Computed values

Calculations on Si on Hf's site next to Si on Hf's site in HfO2 [Pca21] (charge 0, C1 symmetry) with HSE06 at r2SCAN's lattice yield a mean distance from Si to 2 O neighbours (for the defect's Si with the shorter distance to its nearest O, 96-site cell) of 1.706 Å and a mean distance from Si to 3 O neighbours (for the defect's Si with the longer distance to its nearest O, 96-site cell) of 1.741 Å.